| compound | symmetry | theory | result | experimental value |
|---|---|---|---|---|
| C₁₇H₁₃CuIN₃S | P1̄ | r2SCAN+rVV10 | dNN(H–I) 2.43 angstrom | - |
| ScTiSb | P4/nmm | r²SCAN | dNN(Ti–Sb) 2.87 angstrom; first-neighbor distance r(Ti–Ti) 2.87 angstrom; dNN(Sc–Sb) 2.94 angstrom | - |
| Nb₁₀Si₃B₃ | Fmm2 | r²SCAN | unscreened Drude plasma frequency ħω_p 2.66 eV; smallest eigenvalue of the unscreened plasma frequency tensor 2.61 eV; lowest plasmon frequency 21.04 eV; αs (opaque sample) 44 %; visible light transmission (VLT) through a 10 nm film 22 %; spectral width of the hyperbolic regime 0.00 eV | - |
| FeOF | P2₁/c | HSE | largest sphere-integrated Fe moment magnitude 3.86 Bohr magnetons | FeOF (P42/mnm): ordered moment = 4.8 μB (for Fe, 4.2 K) |
| YTaPd₂Sn₂ | Pmn2₁ | r²SCAN | electron effective mass me* along the c direction 0.44 m_0; electron mass parallel to the a-axis 0.67 m_0; me*[010] 1.2 m_0 | - |
| AgC₂N₃ | P3₁21 | r2SCAN+rVV10 | EFG Vzz (Ag) -22.8 ×10²¹ V/m²; EFG asymmetry parameter η at the Ag site 0.17; EFG Vzz (C) -2.61 ×10²¹ V/m²; EFG asymmetry parameter η at the C site 0.19 | - |
| Ba₂Ag₅Al₄Ge | Amm2 | r²SCAN | density of states at the Fermi level 0.29 per eV per atom | - |
| La4NS3 | Cmmm | r²SCAN | formation energy -2.18 eV per atom | - |
| Hf₂FeGe | P2₁/m | r²SCAN | elastic shear modulus 63.0 GPa; elastic modulus (E) 164 GPa; Poisson coefficient 0.30; density ρ 11.5 g/cm3; bulk modulus (K) 137 GPa; A^U 2.6 | - |
| Nb₄NiBi₂ | I4/mcm | r²SCAN | EFG Vzz (Nb) 6.27 ×10²¹ V/m²; EFG asymmetry parameter η at the Nb site 0.49; Nb NQCC (absolute value) 48.5 MHz; position of the highest-frequency peak in the niobium NQR spectrum 7.93 MHz; EFG Vzz (Ni) 4.60 ×10²¹ V/m²; EFG asymmetry parameter η at the Ni site 0.00 | - |
| C₁₈H₁₄ClN₃ | P1̄ | r2SCAN+rVV10 shifted to the HSE06 gap | energy at which direct absorption first reaches 1 per micrometre 2.96 eV; calculated absorption threshold measured from the band-gap energy 0.10 eV; energy at which direct absorption first reaches 10 per micrometre 3.36 eV; direct optical absorption coefficient α at λ = 589 nm 0.00 per μm; ideal solar conversion efficiency of a 0.5 micron thick PV cell without phonon-assisted absorption 4.6 % | - |
| Ba2Pt3AuBi4 | P-4m2 | r2SCAN+rVV10 | formation energy -0.66 eV per atom | - |